1. β-Si₃N₄ [P6₃/m], silicon–nitrogen divacancy (Vac_Si–Vac_N), on the N site with 3 Si neighbours at a mean 1.73 Å, net spin 1 μB at charge 0 and 0 μB at charge -1, in a metastable form at charge -1: HISS mass-weighted displacement ΔQ between the charge states (0/-1) 1.33 amu^½ Å, largest displacement of an atom between the charge states (0/-1) 0.14 Å
2. Ru [P6₃/mmc], oxygen interstitial (Oᵢ), 96-site supercell: r²SCAN (remark: not checked against measurements) site preference energy (by which it's more stable than O off-centre on a vacant Ru site, with any replaced atom going to the bulk) 0.26 eV
3. gas-phase reaction Ti(CH3CH(CH3)O)4 → Ti(CH3CH(CH3)O)3(CH3) + CH3CHO: transition-state theory on PBE0-D3(BJ) with Lindemann falloff (remark: the same calculation in ωB97M-V missed its lab check on main-group rates) log10 of the rate constant in s⁻¹ (300 °C, in 100 Pa of N2) -8.5
4. Nb [Im-3m], Si migration by the vacancy mechanism, on Nb's site, paired with a vacancy of Nb: PBEsol on r²SCAN geometries (remark: the same calculation in r2SCAN missed its lab check on differences between solutes) activation energy of diffusion with equilibrium vacancies 3.30 eV, activation energy of diffusion at a fixed vacancy concentration 0.44 eV
5. gas-phase ion-pair formation e⁻ + Fe(CO)4(NCMe) → Fe(CO)4⁻ + MeCN⁺ + e⁻, NCMe: acetonitrile: ωB97M-V//ωB97X-D3(BJ) (remark: not checked against measurements; the double hybrid and the other functionals disagree) thermochemical threshold energy at 0 K 10.79 eV
6. gas-phase dissociative ionization e⁻ + HfCl(OMe)3 → Hf(OMe)3⁺ + Cl + 2 e⁻: B2GP-PLYP-D3(BJ)//ωB97X-D3(BJ) (remark: not checked against measurements) thermochemical threshold energy at 0 K 11.34 eV
7. reaction Zn(C2H5)(hfac)* → Zn(hfac)* + C2H5* on Ir(111), hfac: hexafluoroacetylacetonate: rev-vdW-DF2 (remark: this method puts whole depositions too far uphill) reaction energy (each species adsorbed separately) -0.32 eV
8. clean (110) facet of W, reaction MoOCl4 → MoOCl3* + Cl* at a full inhibitor layer of aniline (bound by aniline → C6H6N* + ½ H2; 2.0 per nm²), less one molecule per cell,, 1.48 nm² cell, gas at 10 Pa: transition-state theory on optB88-vdW//r²SCAN+rVV10 (remark: not checked against measurements; with estimated vibrations) log10 of the rate constant of the reaction from the adsorbed state in s⁻¹ (400 °C) 11.7
9. a-In–Ga–Zn–O with cation ratio In:Ga:Zn = 1:2:1, Zn atom (bonded to 4 O at 1.90 to 2.14 Å), defect-free, quenched sample 3: LAK on r²SCAN geometries (remark: such values missed their lab check; a learned potential made the glass; the sign means little, as η is near 1) quadrupole coupling C_Q of ⁶⁷Zn -25.0 MHz
10. gas-phase reaction [Sc(iPr)3]2 → 2 Sc(iPr)3: PBE0-D3(BJ) (remark: not checked against measurements) dissociation enthalpy at 298 K 191.6 kJ/mol, reaction entropy at 298 K and 1 bar 225 J/(mol K)
11. SiH₂(SiH₃)-Cl + H2O (aqueous Si-Cl cleavage assisted by HF, cluster model of halogen-etched Si), 3 further explicit waters, etchant at 1 mol/L, associative path: PBE0-D3(BJ)/SMD//B3LYP-D4 (remark: this method missed its lab check; no saddle was found, so a constrained structure stands in for it) Gibbs energy of the first transition state relative to the separated reactants (Si-O forms, 25 °C) 37.1 kJ/mol
12. gaseous aniline, C atom (bonded to H and 2 C; C-C 1.39 Å; the higher in binding energy of 2 such; one of 2 alike), isolated molecule: RPBE ΔSCF on r²SCAN+rVV10 geometries core-level C 1s binding energy (from the vacuum level, calibrated to one measured line) 289.96 eV, core-level C 1s binding-energy shift (relative to C bonded to 4 H in gaseous CH4) -0.88 eV
13. an isolated pair of neutral Mn and Cs atoms, lowest electronic state found, head-on collision, by centre-of-mass energy: scalar-relativistic PBE0 (remark: not checked against measurements) distance of closest approach (at 1000 eV) 0.620 Å, distance of closest approach (at 3000 eV) 0.4448 Å
14. F-doped amorphous In-Zn-O (one F_O, In:Zn = 1:5), at an O site originally bonded to Zn at 1.96 Å, Zn at 1.99 Å, Zn at 2.01 Å, Zn at 2.09 Å: HISS (remark: a learned potential made the glass; not checked against measurements; one site in one model) reaction energy of filling the O vacancy (negative if favourable) (from ½F2, charge 0 when empty and +1 when filled, Fermi level at the conduction band minimum) -4.55 eV, reaction energy of filling the O vacancy (negative if favourable) (from ½F2, charge +2 when empty and +1 when filled, Fermi level at the conduction band minimum) -4.51 eV
15. amorphous InGaZnO₄, O atom (bonded to 1 In and 2 Ga; 2.63 Å from the defect) at interstitial H (charge -1; as H on metal; nearest metals Zn at 1.6 Å, Zn at 1.8 Å, Ga at 2.6 Å, Zn at 2.7 Å and In at 3.2 Å): r²SCAN (remark: such values missed their lab check; a learned potential made the glass; usually not the lowest form at this charge) quadrupole coupling C_Q of ¹⁷O 6.37 MHz, field-gradient asymmetry η 0.47
16. gas-phase dissociation acac → CH3C(O)CHCO + CH3, parent molecule: the neutral radical of the acetylacetonato ligand: PBE0-D3(BJ)//ωB97X-D3(BJ) (remark: not checked against measurements) bond dissociation energy at 0 K 1.29 eV
17. shorted Hf₀.₅Zr₀.₅O₂-based FeCAP (Pca21 phase, (001) orientation) with CoSi₂(001) electrodes terminated by silicon, 12 cation planes thick, ordered alloy, fluorite-type CoSi2 strained to fit the film, abrupt single-domain model, polarization counted from cubic fluorite: PBEsol on r²SCAN+rVV10 geometries (remark: the same calculation in HSE06 missed its lab check; the electrode is strained by up to 5.1%) electron barrier (interface that the polarization points away from) 1.28 eV, electron barrier (interface that the polarization points toward) 1.28 eV, hole barrier (interface that the polarization points away from) 2.73 eV, hole barrier (interface that the polarization points toward) 2.74 eV
18. first transition state in the aqueous cleavage of the Si-N bond of Si(OH)3-NH2 (a cluster model of silicon nitride) by HF with H3PO4, 3 further explicit waters, etchant at 1 mol/L, its parts already together, associative path; at this point: Si-F forms and H transfer: B3LYP-D4/C-PCM Si-N distance (bond to the leaving group) 1.860 Å, magnitude of the imaginary frequency 256 cm-1, Si-F distance (forming bond) 2.367 Å, angle between the forming bond and the bond to the leaving group 174 degrees
19. aqueous cleavage of the Si-H bond of Si(BH3⁻)(SiH3)(OH)-H (a cluster model of silicon with boron) by water, 3 further explicit waters, in pure water, an alternative to the lowest path found, dissociative path: LC-ωPBE-D3(BJ)/SMD//B3LYP-D4 (remark: this method missed its lab check; rough, as a constrained structure stands in for a saddle) Gibbs energy barrier at 25 °C (largest rise from the reactants or any minimum reached first) 155.7 kJ/mol
20. Si0.5Ge0.5(100)-(2×1), with one H on each dimer atom, surface Si atom (bonded to H, Si and Ge, and to C of the adsorbate; level with the adsorbate-free surface's top heavy atom) beside reacted ZnEt2 (split into C2H5Zn (on Ge) and C2H5 (on Si)), coverage 0.82 per nm²: HSE06 ΔSCF on r²SCAN+rVV10 geometries (remark: its lab check passed, but had no case like this; one random arrangement of the alloy; other products may be lower) core-level Si 2p3/2 binding energy (from the vacuum level of the adsorbate-free surface, calibrated to one measured line) 104.34 eV, core-level Si 2p3/2 binding-energy shift (relative to the substrate's own line) 0.34 eV
21. amorphous Ga2O3, Ga atom (with a share of the trapped electrons; neighbours O at 1.95, 1.95, 2.04 and 2.05 Å; nearest metal Ga at 2.42 Å; 2.61 Å from the defect) at interstitial H (charge -1; as a hydroxyl; nearest metals Ga at 2.6 Å, Ga at 2.6 Å, Ga at 2.8 Å, Ga at 2.9 Å and Ga at 3.1 Å): LAK on r²SCAN geometries (remark: such values missed their lab check; a learned potential made the glass; metals trap two of the electrons, and in HSE06 such forms are almost never as stable as charge +1; includes a lasting rearrangement of the glass; the sign means little, as η is near 1) quadrupole coupling C_Q of ⁷¹Ga -22.4 MHz, field-gradient asymmetry η 0.95
22. the reaction Ti(CH3)* + H* → Ti* + CH4* on Al-terminated γ-TiAl(110): rev-vdW-DF2 (remark: this method missed its lab check; the saddle is only one stage's, and another may be higher; DFT didn't follow the whole path) activation barrier from the separately adsorbed reactants 0.90 eV
23. gas-phase reaction [MgMe2]2 → 2 MgMe2: a collision-limit estimate on PBE0-D3(BJ) (remark: not checked against measurements) log10 of an upper bound on the high-pressure rate constant in s⁻¹ (200 °C) 4.5, log10 of an upper bound on the high-pressure rate constant in s⁻¹ (300 °C) 6.6, log10 of an upper bound on the high-pressure rate constant in s⁻¹ (400 °C) 8.0
24. dehydrated amorphous SiO₂ with strained, exposed Si sites and 1.4 free OH/nm², N atom (in C9H17N2Zr; bonded to 2 C and Zr; N-C 1.44 to 1.45 Å, N-Zr 2.05 Å) of reacted ZrCp(NMe2)3 (split into C9H17N2Zr (on O) and C2H6N (on Si)), coverage 0.69 per nm²: HSE06 ΔSCF on r²SCAN+rVV10 geometries (remark: its lab check passed, but had no case like this; one small patch, and a learned potential made the glass; the surface is metastable, as it has a lower form; other products may be lower) core-level N 1s binding energy (from the vacuum level of the adsorbate-free surface, calibrated to one measured line) 402.91 eV
25. Al₄Ca [I4/mmm], aluminum vacancy defect (Vac_Al), the 4d Al site: RPBE + defect scattering theory (remark: not checked against measurements; a host atom left its site as it relaxed) residual resistivity in the dilute limit (averaged over directions) 19.8 μΩ cm per at.%
26. clean Co(0001) single-crystal surface, ordered monolayer of the thiol C11H24OS (R-SH → RS* + ½ H2, R = 11-hydroxyundecyl), 3.81 molecules per nm², 1 per cell: rev-vdW-DF2 (remark: this kind of calculation missed its lab check) monolayer thickness (from the uncoated surface's top atom to the molecules', not counting H) 11.8 Å
27. bare Ge(100), with buckled dimers (p(2×2)), O atom (bonded to C, and to Ge of the surface) of intact adsorbed HCOOH, coverage 0.78 per nm²: HSE06 ΔSCF on r²SCAN+rVV10 geometries (remark: not checked against measurements; less sure, as electrons probably drifted into a level that the hole pulls down) core-level O 1s binding-energy shift (relative to O bonded to C in gaseous HCOOH) -0.93 eV
28. polar orthorhombic (Pca21) Hf0.5Zr0.5O2, (101) film at +3% biaxial strain, one quasi-random Hf16Zr16O64 cell, single domain, axis 1 the long one and 3 along the polarization as counted from fluorite: r²SCAN+rVV10 (remark: not checked against measurements; functionals disagree widely) piezoelectric constant d33,f of a clamped film (along its normal) -2.18 pm/V
29. gas-phase reaction Mo(EtCp)2H2 + H2 → Mo(EtCp)H3 + EtCpH: ωB97M-V//PBE0-D3(BJ) (remark: not checked against measurements; unsure, as CCSD(T) disagrees; a ground state's spin is unsure) reaction enthalpy at 298 K 321.0 kJ/mol, Gibbs energy of reaction at 298 K and 1 bar 284 kJ/mol, Gibbs energy of reaction at 500 K and 1 bar 258 kJ/mol, Gibbs energy of reaction at 700 K and 1 bar 234 kJ/mol
30. interstitial H near the interface of Hf0.5Zr0.5O2/SiO2 on Si(001), 1.4 Å into the amorphous Hf0.5Zr0.5O2 from interface 3, the second interface of SiO2 with Hf0.5Zr0.5O2, bonded to 1 O at charge +1, bonded to 2 Hf + 1 Zr at charge -1, Fermi level at the VBM of Si, against H2 molecules: HSE (remark: one site in one model; not checked against measurements) formation energy (charge +1) -0.33 eV
31. gas-phase dissociative electron attachment e⁻ + IrMe(CO) → Ir(CO)⁻ + CH3: CCSD(T)//ωB97X-D3(BJ) (remark: not checked against measurements) thermochemical threshold energy at 0 K 0.96 eV
32. Hf–O bond-breaking reaction in the etching of HfO₂ by aqueous HF₂⁻ with NH₄⁺, modeled by the Hf(OH)₃-OHf(OH)₃ cluster, 3 further explicit waters, etchant at 1 mol/L, its parts already together, a path on which the metal first binds the new group: ωB97M-V/SMD//B3LYP-D4 (remark: this method missed its lab check; includes the metal's uptake of water; the metal may hold too few waters; forms with a further bridge, which can be much lower, were left out) Gibbs energy of the reactant complex relative to the separated reactants (25 °C) -85.3 kJ/mol, Gibbs energy of the first transition state relative to the separated reactants (Hf-F forms, 25 °C) -68.0 kJ/mol, Gibbs energy of the intermediate relative to the separated reactants (with the bond whole and a new group other than water on the metal, 25 °C) -168.2 kJ/mol, Gibbs energy of the second transition state relative to the separated reactants (Hf-O breaks, 25 °C) -96.0 kJ/mol, Gibbs energy of the product complex relative to the separated reactants (25 °C) -124.9 kJ/mol